monoclinic Cr₄Cu₃In₂Se₁₂ (C2/m, monoclinic) / r²SCAN / nearest-neighbour Cu–Se distance 2.38 angstrom / nearest-neighbour Cr–Se distance 2.53 angstrom / nearest-neighbour In–Se distance 2.70 angstrom
tetragonal La₄ScZn (P4/mmm, tetragonal) / r²SCAN / nearest-neighbour La–Zn distance 3.22 angstrom / nearest-neighbour La–Sc distance 3.55 angstrom
monoclinic Ba₄BiI₃ (P2/c, monoclinic) / r²SCAN+rVV10 / nearest-neighbour Ba–Bi distance 3.41 angstrom / nearest-neighbour Ba–I distance 3.49 angstrom
orthorhombic Al₃PtRu₂ (Cmmm, orthorhombic) / r²SCAN / nearest-neighbour Ru–Al distance 2.56 angstrom / nearest-neighbour Pt–Al distance 2.59 angstrom
monoclinic Ag₂BaSe₂SiTe₂ (C2, monoclinic) / r²SCAN+rVV10 / nearest-neighbour Si–Se distance 2.27 angstrom / nearest-neighbour Si–Te distance 2.52 angstrom / nearest-neighbour Ag–Se distance 2.69 angstrom / nearest-neighbour Ag–Te distance 2.69 angstrom / nearest-neighbour Ba–Se distance 3.40 angstrom
trigonal O₈P₂TlU (P3̄m1, trigonal) / r²SCAN+U / nearest-neighbour P–O distance 1.48 angstrom / nearest-neighbour U–O distance 2.14 angstrom / nearest-neighbour Tl–O distance 3.23 angstrom
tetragonal IrO₇Sr₃Ti (I4mm, tetragonal) / r²SCAN / nearest-neighbour Ti–O distance 1.94 angstrom / nearest-neighbour Ir–O distance 1.96 angstrom / nearest-neighbour Sr–O distance 2.43 angstrom
tetragonal CePt₂Si₂ (P4/nmm, tetragonal) / r²SCAN / nearest-neighbour Pt–Si distance 2.43 angstrom / nearest-neighbour Ce–Si distance 3.20 angstrom